First-principles data

Crystal  Case  Theory  Result
gaseous Hf(SH)3⁺  singlet, cation of: tris(sulfanyl)hafnium  ωB97X-D3(BJ)  Hirshfeld partial charge on hafnium 0.90 e; q_Hirshfeld per SH ligand 0.03 e
gaseous HfCp(OMe)⁺  doublet, cation of: (cyclopentadienyl)(methoxo)hafnium  ωB97X-D3(BJ)  Hirshfeld partial charge on hafnium 0.86 e; Hirshfeld charge on the Cp ligand 0.20 e; methoxo ligand charge (Hirshfeld) -0.07 e; Hirshfeld spin population on the Hf atom 0.88; Hirshfeld spin population of the cyclopentadienyl (Cp) group 0.11; Hirshfeld α − β electron population of the CH3O fragment 0.01
gaseous HfCl4(NH3)⁻  doublet, anion of: amminetetrachlorohafnium  ωB97X-D3(BJ)  Hirshfeld partial charge on hafnium 0.30 e; least positive Hirshfeld partial charge among the chlorine atoms -0.38 e; max. Hirshfeld charge on one Cl atom -0.34 e; Hirshfeld charge of the ammine ligand 0.14 e; Hirshfeld spin population on the Hf atom 0.80; least positive Hirshfeld spin population of any chlorine atom 0.03
gaseous HfMeCl3⁻  doublet, anion of: trichloro(methyl)hafnium  ωB97X-D3(BJ)  Hirshfeld partial charge on hafnium 0.36 e; net Hirshfeld charge on the Me ligand -0.33 e; q_Hirshfeld per Cl atom -0.36 e; Hirshfeld spin population on the Hf atom 0.84; spin population on the CH₃ ligand from Hirshfeld analysis 0.04; unpaired spin population on each chlorine from Hirshfeld analysis 0.04